Relaxed structures from a DFT study of SiH2Cl2 adsorbed on Si-terminated NbSi2(10-12) precovered with 13.7 Si per nm²

They can include metastable forms and reference structures, such as a clean host or a free molecule. Learned potentials proposed many of the starting structures, and made any amorphous part.

A slab (Cl2H2Nb27Si82), relaxed in rev-vdW-DF2 with the first 45 atoms held:
113
Lattice="14.3393 0 0 -4.658 10.7008 0 0 0 27.5" pbc="T T F"
Si 10.837 1.617 6
Si 6.56 2.243 6.037
Si -0.275 5.184 6
Si 9.787 5.81 6.037
Si 2.952 8.751 6
Si -1.325 9.377 6.037
Si 13.782 0.504 6.487
Si 2.67 4.071 6.487
Si 5.897 7.638 6.487
Nb 8.364 0.541 6.881
Si 4.105 1.081 6.863
Nb 11.592 4.108 6.881
Si 7.332 4.648 6.863
Nb 0.479 7.674 6.881
Si 10.559 8.215 6.863
Nb 0.284 2.986 7.313
Nb 3.511 6.553 7.313
Nb 6.738 10.12 7.313
Nb 1.702 0.082 7.744
Nb 4.929 3.648 7.744
Nb 8.156 7.215 7.744
Si 9.119 3.031 7.763
Si -1.993 6.598 7.763
Si 1.234 10.165 7.763
Si 12.238 1.901 8.138
Si 1.126 5.468 8.138
Si 4.353 9.035 8.138
Si 6.803 2.023 8.588
Si 2.526 2.649 8.626
Si 10.03 5.59 8.588
Si 5.753 6.216 8.626
Si -1.082 9.157 8.588
Si 8.981 9.783 8.626
Si 9.748 0.911 9.076
Si -1.364 4.478 9.076
Si 1.863 8.045 9.076
Nb 4.331 0.947 9.47
Si 0.071 1.487 9.451
Nb 7.558 4.514 9.47
Si 3.298 5.054 9.451
Nb 10.785 8.081 9.47
Si 6.525 8.621 9.451
Nb 10.589 3.393 9.901
Nb -0.523 6.96 9.901
Nb 2.704 10.526 9.901
Nb 11.998 0.483 10.325
Si 5.083 3.426 10.309
Nb 0.888 4.068 10.346
Si 8.327 7.01 10.326
Nb 4.113 7.635 10.322
Si -2.806 10.552 10.319
Si 8.212 2.277 10.701
Si 11.464 5.84 10.704
Si 0.314 9.426 10.701
Si 5.941 5.976 11.136
Si 2.79 2.441 11.173
Si 12.856 3.058 11.155
Si 1.727 6.637 11.162
Si 9.243 9.55 11.169
Si 4.932 10.171 11.187
Si 9.009 4.881 11.603
Si 5.752 1.34 11.672
Si -2.137 8.413 11.658
Nb 0.312 1.326 12.121
Si 10.41 1.905 12.113
Nb 3.542 4.958 12.067
Si -0.748 5.5 12.116
Si 2.489 9.039 12.105
Nb 6.749 8.489 12.156
Nb 3.335 0.239 12.422
Nb 6.584 3.795 12.407
Nb 9.774 7.343 12.506
Si 12.219 0.191 12.902
Si 1.228 3.776 12.879
Nb 11.204 4.435 12.932
Si 4.223 7.48 12.922
Nb 0.085 8.034 12.922
Nb 7.997 0.863 12.965
Si 7.473 6.152 13.068
Si 4.282 2.687 13.257
Si -3.559 9.685 13.359
Si 8.852 3.313 13.549
Si 12.778 2.502 13.567
Si 1.002 10.434 13.564
Si 1.715 6.025 13.673
Si -2.217 6.792 13.749
Si 5.339 10.126 13.825
Si 1.577 1.937 14.45
Si 8.485 8.689 14.379
Si 4.364 5.618 14.527
Si 6.03 7.654 14.618
Si -1.538 9.76 14.745
Si 13.969 0.354 14.77
Si 6.8 4.798 14.95
Si 8.895 6.261 15.082
Si 3.792 1.341 15.213
Si 1.462 7.868 15.202
Si 3.262 9.521 15.239
Si 0.792 4.187 15.278
Si -1.723 4.032 15.377
Si 6.689 0.788 15.54
Si 8.801 1.916 15.5
Si 10.073 4.181 15.519
Si -0.982 7.668 15.63
Si 10.784 0.633 15.8
Si 2.462 5.82 16.133
Si 12.823 1.749 16.383
Si 5.311 9.145 16.387
H 10.85 6.63 17.734
Cl -4.087 9.46 17.881
Cl 8.095 6.968 18.573
Si 10.073 7.54 18.61
H 10.531 7.539 20.019

A slab (Cl2H2Nb27Si82), relaxed in rev-vdW-DF2 with the first 45 atoms held:
113
Lattice="14.3393 0 0 -4.658 10.7008 0 0 0 27.5" pbc="T T F"
Si 10.837 1.617 6
Si 6.56 2.243 6.037
Si -0.275 5.184 6
Si 9.787 5.81 6.037
Si 2.952 8.751 6
Si -1.325 9.377 6.037
Si 13.782 0.504 6.487
Si 2.67 4.071 6.487
Si 5.897 7.638 6.487
Nb 8.364 0.541 6.881
Si 4.105 1.081 6.863
Nb 11.592 4.108 6.881
Si 7.332 4.648 6.863
Nb 0.479 7.674 6.881
Si 10.559 8.215 6.863
Nb 0.284 2.986 7.313
Nb 3.511 6.553 7.313
Nb 6.738 10.12 7.313
Nb 1.702 0.082 7.744
Nb 4.929 3.648 7.744
Nb 8.156 7.215 7.744
Si 9.119 3.031 7.763
Si -1.993 6.598 7.763
Si 1.234 10.165 7.763
Si 12.238 1.901 8.138
Si 1.126 5.468 8.138
Si 4.353 9.035 8.138
Si 6.803 2.023 8.588
Si 2.526 2.649 8.626
Si 10.03 5.59 8.588
Si 5.753 6.216 8.626
Si -1.082 9.157 8.588
Si 8.981 9.783 8.626
Si 9.748 0.911 9.076
Si -1.364 4.478 9.076
Si 1.863 8.045 9.076
Nb 4.331 0.947 9.47
Si 0.071 1.487 9.451
Nb 7.558 4.514 9.47
Si 3.298 5.054 9.451
Nb 10.785 8.081 9.47
Si 6.525 8.621 9.451
Nb 10.589 3.393 9.901
Nb -0.523 6.96 9.901
Nb 2.704 10.526 9.901
Nb 11.998 0.482 10.325
Si 5.083 3.427 10.308
Nb 0.889 4.067 10.346
Si 8.328 7.011 10.328
Nb 4.113 7.635 10.322
Si -2.807 10.551 10.318
Si 8.212 2.277 10.7
Si 11.465 5.84 10.703
Si 0.313 9.425 10.701
Si 5.942 5.976 11.14
Si 2.79 2.442 11.17
Si 12.856 3.058 11.154
Si 1.727 6.638 11.162
Si 9.242 9.549 11.171
Si 4.93 10.17 11.189
Si 9.01 4.886 11.606
Si 5.752 1.339 11.671
Si -2.139 8.412 11.658
Nb 0.311 1.326 12.117
Si 10.41 1.903 12.112
Nb 3.541 4.958 12.067
Si -0.747 5.501 12.116
Si 2.489 9.038 12.106
Nb 6.746 8.488 12.156
Nb 3.334 0.241 12.421
Nb 6.585 3.793 12.405
Nb 9.772 7.343 12.51
Si 12.217 0.191 12.901
Si 1.228 3.776 12.882
Nb 11.208 4.432 12.928
Si 4.216 7.476 12.92
Nb 0.083 8.033 12.92
Nb 7.994 0.863 12.965
Si 7.475 6.151 13.081
Si 4.283 2.69 13.252
Si -3.558 9.686 13.361
Si 8.855 3.312 13.543
Si 12.783 2.502 13.568
Si 1.001 10.432 13.562
Si 1.711 6.026 13.675
Si -2.218 6.793 13.748
Si 5.335 10.128 13.827
Si 1.583 1.927 14.44
Si 8.478 8.689 14.372
Si 4.361 5.617 14.532
Si 6.011 7.662 14.614
Si -1.529 9.757 14.738
Si 13.969 0.352 14.77
Si 6.778 4.78 14.943
Si 8.83 6.272 15.146
Si 3.81 1.337 15.205
Si 1.451 7.869 15.206
Si 0.79 4.18 15.28
Si 3.249 9.527 15.25
Si -1.73 4.029 15.382
Si 6.686 0.801 15.538
Si 8.803 1.929 15.504
Si 10.063 4.196 15.506
Si -0.989 7.665 15.637
Si 10.775 0.633 15.801
Si 2.455 5.82 16.132
Si 12.816 1.747 16.379
Si 5.302 9.146 16.391
H 1.565 1.119 17.545
Cl 10.125 9.153 17.751
Si 1.537 0.019 18.539
Cl -1.188 10.099 18.876
H 0.925 0.399 19.833

A slab (Cl2H2Nb27Si82), relaxed in rev-vdW-DF2 with the first 45 atoms held:
113
Lattice="14.3393 0 0 -4.658 10.7008 0 0 0 27.5" pbc="T T F"
Si 10.837 1.617 6
Si 6.56 2.243 6.037
Si -0.275 5.184 6
Si 9.787 5.81 6.037
Si 2.952 8.751 6
Si -1.325 9.377 6.037
Si 13.782 0.504 6.487
Si 2.67 4.071 6.487
Si 5.897 7.638 6.487
Nb 8.364 0.541 6.881
Si 4.105 1.081 6.863
Nb 11.592 4.108 6.881
Si 7.332 4.648 6.863
Nb 0.479 7.674 6.881
Si 10.559 8.215 6.863
Nb 0.284 2.986 7.313
Nb 3.511 6.553 7.313
Nb 6.738 10.12 7.313
Nb 1.702 0.082 7.744
Nb 4.929 3.648 7.744
Nb 8.156 7.215 7.744
Si 9.119 3.031 7.763
Si -1.993 6.598 7.763
Si 1.234 10.165 7.763
Si 12.238 1.901 8.138
Si 1.126 5.468 8.138
Si 4.353 9.035 8.138
Si 6.803 2.023 8.588
Si 2.526 2.649 8.626
Si 10.03 5.59 8.588
Si 5.753 6.216 8.626
Si -1.082 9.157 8.588
Si 8.981 9.783 8.626
Si 9.748 0.911 9.076
Si -1.364 4.478 9.076
Si 1.863 8.045 9.076
Nb 4.331 0.947 9.47
Si 0.071 1.487 9.451
Nb 7.558 4.514 9.47
Si 3.298 5.054 9.451
Nb 10.785 8.081 9.47
Si 6.525 8.621 9.451
Nb 10.589 3.393 9.901
Nb -0.523 6.96 9.901
Nb 2.704 10.526 9.901
Nb 11.999 0.482 10.327
Si 5.081 3.427 10.307
Nb 0.889 4.067 10.346
Si 8.329 7.013 10.329
Nb 4.114 7.634 10.32
Si -2.808 10.551 10.319
Si 8.213 2.276 10.698
Si 11.465 5.841 10.703
Si 0.313 9.427 10.701
Si 5.942 5.976 11.14
Si 2.788 2.442 11.171
Si 12.856 3.057 11.156
Si 1.728 6.639 11.162
Si 9.243 9.547 11.174
Si 4.931 10.169 11.189
Si 9.009 4.888 11.606
Si 5.752 1.34 11.67
Si -2.139 8.413 11.659
Nb 0.311 1.327 12.123
Si 10.411 1.903 12.109
Nb 3.541 4.957 12.067
Si -0.749 5.503 12.117
Si 2.492 9.037 12.105
Nb 6.745 8.486 12.157
Nb 3.334 0.242 12.419
Nb 6.584 3.79 12.398
Nb 9.771 7.343 12.516
Si 12.219 0.189 12.905
Si 1.229 3.775 12.881
Nb 11.207 4.431 12.924
Si 4.215 7.473 12.918
Nb 0.084 8.035 12.919
Nb 7.996 0.862 12.961
Si 7.471 6.147 13.085
Si 4.281 2.691 13.252
Si -3.553 9.686 13.366
Si 8.856 3.31 13.534
Si 12.778 2.502 13.573
Si 1.005 10.434 13.558
Si 1.709 6.026 13.671
Si -2.218 6.793 13.751
Si 5.335 10.129 13.827
Si 8.466 8.678 14.377
Si 1.569 1.943 14.456
Si 4.363 5.617 14.535
Si 6.003 7.673 14.618
Si -1.516 9.761 14.734
Si 13.97 0.352 14.775
Si 6.751 4.75 14.929
Si 3.794 1.347 15.209
Si 8.758 6.255 15.183
Si 1.468 7.873 15.198
Si 0.781 4.193 15.28
Si 3.246 9.546 15.251
Si -1.741 4.038 15.381
Si 6.686 0.819 15.532
Si 8.806 1.936 15.501
Si 10.047 4.205 15.498
Si -0.966 7.666 15.623
Si 10.779 0.641 15.801
Si 2.455 5.824 16.13
Si 12.819 1.755 16.384
Si 5.296 9.162 16.391
H 10.48 8.495 16.478
Si 10.429 8.483 17.96
Cl 8.525 9.038 18.517
Cl 10.818 6.575 18.623
H -2.938 9.418 18.578

A slab (Cl2H2Nb27Si82), relaxed in rev-vdW-DF2 with the first 45 atoms held:
113
Lattice="14.3393 0 0 -4.658 10.7008 0 0 0 27.5" pbc="T T F"
Si 10.837 1.617 6
Si 6.56 2.243 6.037
Si -0.275 5.184 6
Si 9.787 5.81 6.037
Si 2.952 8.751 6
Si -1.325 9.377 6.037
Si 13.782 0.504 6.487
Si 2.67 4.071 6.487
Si 5.897 7.638 6.487
Nb 8.364 0.541 6.881
Si 4.105 1.081 6.863
Nb 11.592 4.108 6.881
Si 7.332 4.648 6.863
Nb 0.479 7.674 6.881
Si 10.559 8.215 6.863
Nb 0.284 2.986 7.313
Nb 3.511 6.553 7.313
Nb 6.738 10.12 7.313
Nb 1.702 0.082 7.744
Nb 4.929 3.648 7.744
Nb 8.156 7.215 7.744
Si 9.119 3.031 7.763
Si -1.993 6.598 7.763
Si 1.234 10.165 7.763
Si 12.238 1.901 8.138
Si 1.126 5.468 8.138
Si 4.353 9.035 8.138
Si 6.803 2.023 8.588
Si 2.526 2.649 8.626
Si 10.03 5.59 8.588
Si 5.753 6.216 8.626
Si -1.082 9.157 8.588
Si 8.981 9.783 8.626
Si 9.748 0.911 9.076
Si -1.364 4.478 9.076
Si 1.863 8.045 9.076
Nb 4.331 0.947 9.47
Si 0.071 1.487 9.451
Nb 7.558 4.514 9.47
Si 3.298 5.054 9.451
Nb 10.785 8.081 9.47
Si 6.525 8.621 9.451
Nb 10.589 3.393 9.901
Nb -0.523 6.96 9.901
Nb 2.704 10.526 9.901
Nb 11.998 0.483 10.327
Si 5.083 3.426 10.308
Nb 0.889 4.067 10.346
Si 8.328 7.01 10.327
Nb 4.113 7.635 10.322
Si -2.806 10.551 10.319
Si 8.213 2.277 10.701
Si 11.465 5.84 10.705
Si 0.314 9.426 10.7
Si 5.941 5.975 11.135
Si 2.79 2.441 11.172
Si 12.856 3.056 11.153
Si 1.728 6.637 11.161
Si 9.243 9.55 11.171
Si 4.932 10.17 11.186
Si 9.01 4.882 11.603
Si 5.752 1.341 11.67
Si -2.137 8.412 11.657
Nb 0.312 1.324 12.123
Si 10.409 1.906 12.112
Nb 3.543 4.957 12.067
Si -0.746 5.5 12.116
Si 2.49 9.038 12.104
Nb 6.749 8.489 12.16
Nb 3.334 0.239 12.421
Nb 6.585 3.794 12.405
Nb 9.773 7.343 12.511
Si 12.22 0.193 12.907
Si 1.231 3.773 12.88
Nb 11.206 4.434 12.932
Si 4.222 7.479 12.921
Nb 0.086 8.033 12.918
Nb 7.995 0.866 12.965
Si 7.47 6.15 13.067
Si 4.283 2.687 13.256
Si -3.558 9.683 13.363
Si 8.853 3.317 13.549
Si 12.781 2.504 13.564
Si 1 10.434 13.559
Si 1.714 6.024 13.671
Si -2.215 6.793 13.747
Si 5.335 10.126 13.82
Si 8.483 8.683 14.386
Si 1.578 1.935 14.454
Si 4.363 5.62 14.528
Si 6.024 7.657 14.621
Si -1.526 9.755 14.739
Si 13.976 0.348 14.781
Si 6.794 4.793 14.947
Si 8.879 6.261 15.088
Si 3.799 1.338 15.211
Si 1.463 7.868 15.198
Si 3.25 9.532 15.23
Si 0.796 4.187 15.279
Si -1.718 4.025 15.383
Si 6.683 0.8 15.533
Si 8.795 1.934 15.508
Si 10.077 4.194 15.52
Si -0.973 7.66 15.625
Si 10.773 0.644 15.787
Si 2.463 5.822 16.133
Si 12.816 1.743 16.386
Si 5.294 9.156 16.377
Cl 10.526 8.718 17.703
H 7.863 9.76 18.137
Cl 7.825 6.896 18.562
Si 8.744 8.731 18.74
H 9.04 8.968 20.172

A slab (Cl2H2Nb27Si82), relaxed in rev-vdW-DF2 with the first 45 atoms held:
113
Lattice="14.3393 0 0 -4.658 10.7008 0 0 0 27.5" pbc="T T F"
Si 10.837 1.617 6
Si 6.56 2.243 6.037
Si -0.275 5.184 6
Si 9.787 5.81 6.037
Si 2.952 8.751 6
Si -1.325 9.377 6.037
Si 13.782 0.504 6.487
Si 2.67 4.071 6.487
Si 5.897 7.638 6.487
Nb 8.364 0.541 6.881
Si 4.105 1.081 6.863
Nb 11.592 4.108 6.881
Si 7.332 4.648 6.863
Nb 0.479 7.674 6.881
Si 10.559 8.215 6.863
Nb 0.284 2.986 7.313
Nb 3.511 6.553 7.313
Nb 6.738 10.12 7.313
Nb 1.702 0.082 7.744
Nb 4.929 3.648 7.744
Nb 8.156 7.215 7.744
Si 9.119 3.031 7.763
Si -1.993 6.598 7.763
Si 1.234 10.165 7.763
Si 12.238 1.901 8.138
Si 1.126 5.468 8.138
Si 4.353 9.035 8.138
Si 6.803 2.023 8.588
Si 2.526 2.649 8.626
Si 10.03 5.59 8.588
Si 5.753 6.216 8.626
Si -1.082 9.157 8.588
Si 8.981 9.783 8.626
Si 9.748 0.911 9.076
Si -1.364 4.478 9.076
Si 1.863 8.045 9.076
Nb 4.331 0.947 9.47
Si 0.071 1.487 9.451
Nb 7.558 4.514 9.47
Si 3.298 5.054 9.451
Nb 10.785 8.081 9.47
Si 6.525 8.621 9.451
Nb 10.589 3.393 9.901
Nb -0.523 6.96 9.901
Nb 2.704 10.526 9.901
Nb 11.998 0.482 10.324
Si 5.083 3.427 10.309
Nb 0.889 4.067 10.346
Si 8.328 7.011 10.328
Nb 4.113 7.635 10.322
Si -2.807 10.551 10.318
Si 8.212 2.277 10.701
Si 11.464 5.84 10.702
Si 0.313 9.425 10.701
Si 5.942 5.977 11.139
Si 2.789 2.441 11.171
Si 12.856 3.059 11.156
Si 1.727 6.637 11.161
Si 9.242 9.549 11.17
Si 4.931 10.169 11.187
Si 9.009 4.886 11.606
Si 5.752 1.339 11.67
Si -2.138 8.412 11.658
Nb 0.311 1.327 12.119
Si 10.411 1.903 12.112
Nb 3.541 4.956 12.068
Si -0.748 5.5 12.115
Si 2.488 9.038 12.104
Nb 6.748 8.488 12.159
Nb 3.335 0.24 12.419
Nb 6.585 3.793 12.405
Nb 9.772 7.344 12.51
Si 12.222 0.19 12.899
Si 1.227 3.773 12.88
Nb 11.206 4.433 12.926
Si 4.214 7.474 12.92
Nb 0.084 8.032 12.919
Nb 7.994 0.863 12.965
Si 7.475 6.152 13.081
Si 4.284 2.687 13.252
Si -3.559 9.688 13.357
Si 8.855 3.312 13.543
Si 12.771 2.495 13.572
Si 1 10.431 13.561
Si 1.71 6.023 13.673
Si -2.22 6.792 13.746
Si 5.333 10.122 13.819
Si 8.485 8.693 14.378
Si 1.575 1.933 14.452
Si 4.365 5.612 14.532
Si 6.009 7.66 14.614
Si -1.532 9.758 14.734
Si 13.979 0.358 14.781
Si 6.782 4.781 14.945
Si 8.84 6.271 15.139
Si 3.797 1.339 15.205
Si 1.46 7.867 15.201
Si 3.255 9.526 15.245
Si 0.788 4.183 15.281
Si -1.731 4.037 15.375
Si 6.684 0.796 15.536
Si 8.794 1.932 15.506
Si 10.066 4.197 15.507
Si -0.984 7.665 15.628
Si 10.767 0.635 15.787
Si 2.457 5.818 16.132
Si 12.801 1.751 16.369
Si 5.304 9.147 16.391
Cl 10.257 9.2 17.777
H -1.289 9.89 18.102
Cl 1.774 1.569 18.514
Si -2.582 10.248 18.733
H -2.648 9.918 20.176
